DFT results

| crystal | symmetry | system | theory | remark | result |
|---|---|---|---|---|---|
| Si (elemental silicon) | Fd-3m, no. 227 | Mg interstitial at the perfect 60° dislocation, Burgers vector 1/2⟨110⟩, line along ⟨110⟩, glide plane (111), core structure: glide set, with a 5/7 ring and its core atoms paired along the line, one defect per 15.4 Å of line | DFT-r2SCAN | this method missed its lab check; the clean dislocation would itself be charged | binding energy to the dislocation (positive = attractive) for a mid-gap Fermi level, charge state 0 at the core and +2 in the bulk 1.41 eV |
| Ge | Fd-3m | Fe on Ge's site at the 90° Shockley partial, Burgers vector 1/6⟨112⟩, line along ⟨110⟩, glide plane (111), core structure: glide set, with the double-period reconstruction, one defect per 16.1 Å of line | HSE06 on r²SCAN geometries | the same calculation in r2SCAN missed its lab check in Si; an electronic state is unsure | binding energy to the dislocation (positive = attractive) at a Fermi level 0.04 eV above the VBM 0.75 eV; binding energy to the dislocation (positive = attractive) at a Fermi level 0.61 eV above the VBM 0.66 eV |
| SiC | P63mc | interstitial N at the C core of the basal 30° Shockley partial, 4H polytype, Burgers vector 1/3⟨1-100⟩, line along ⟨11-20⟩, glide plane (0001), core structure: glide set, with its core atoms paired along the line, one defect per 12.3 Å of line | DFT-r2SCAN | this method missed its lab check in Si; the core shifts or is rebuilt, so it depends on the defects' spacing | binding energy to the dislocation (positive = attractive) for a mid-gap Fermi level, charge state +1 at the core and 0 in the bulk 3.27 eV; binding energy to the dislocation in charge state +1 (positive = attractive) 4.00 eV; binding energy to the dislocation in charge state 0 (positive = attractive) 3.27 eV; binding energy to the dislocation in charge state -1 (positive = attractive) 3.64 eV |
| GaAs (gallium monoarsenide) | F-43m, no. 216 | Si_Ga at the As-core Lomer edge dislocation, Burgers vector 1/2⟨110⟩, line along ⟨110⟩, glide plane (001), core structure: 5/7 ring, one defect per 16.0 Å of line | DFT-r2SCAN | this method missed its lab check in Si; includes the potential of a charged line, which depends on the cell; the crystal between the cell's cores is strongly sheared | binding energy to the dislocation (positive = attractive) at a Fermi level 0.24 eV above the VBM 0.23 eV; binding energy to the dislocation (positive = attractive) at a Fermi level 0.37 eV above the VBM 0.23 eV |
| C (carbon) | Fd-3m, no. 227 | N substituting for C at the 90° Shockley partial, Burgers vector 1/6⟨112⟩, line along ⟨110⟩, glide plane (111), core structure: glide set, with the double-period reconstruction, one defect per 10.1 Å of line | HSE06 on r²SCAN geometries | the same calculation in r2SCAN missed its lab check in Si | binding energy to the dislocation (positive = attractive) at a Fermi level 0.01 eV above the VBM 0.43 eV; binding energy to the dislocation (positive = attractive) at a Fermi level 4.81 eV above the VBM 3.19 eV |
| BAs (boron monoarsenide) | F-43m, no. 216 | C substituting for As at the B core of a 30° Shockley partial, Burgers vector 1/6⟨112⟩, line along ⟨110⟩, glide plane (111), core structure: glide set, with its core atoms paired along the line, one defect per 13.5 Å of line | HSE06 on r²SCAN geometries | the same calculation in r2SCAN missed its lab check in Si; includes the potential of a charged line, which depends on the cell | binding energy to the dislocation (positive = attractive) at a Fermi level 0.12 eV above the VBM 0.41 eV; binding energy to the dislocation (positive = attractive) at a Fermi level 1.16 eV above the VBM 0.41 eV |
| AlAs | F-43m | interstitial Cu at the Al core of the perfect 60° dislocation, Burgers vector 1/2⟨110⟩, line along ⟨110⟩, glide plane (111), core structure: glide set, with a 5/7 ring and a single period, one defect per 16.1 Å of line | DFT-r2SCAN | this method missed its lab check in Si | binding energy to the dislocation in charge state 0 (positive = attractive) 1.53 eV |
| InP (indium monophosphide) | F-43m, no. 216 | Sb substituting for P at the In core of a 90° Shockley partial, Burgers vector 1/6⟨112⟩, line along ⟨110⟩, glide plane (111), core structure: glide set, with the double-period reconstruction, one defect per 16.7 Å of line | dielectric-dependent r²SCAN hybrid on r²SCAN geometries | the same calculation in r2SCAN missed its lab check in Si; the core shifts or is rebuilt, so it depends on the defects' spacing; includes the potential of a charged line, which depends on the cell | binding energy to the dislocation, positive if they attract, Fermi level 64% of the way up the gap, charge +2 at the core and 0 in the bulk 0.44 eV |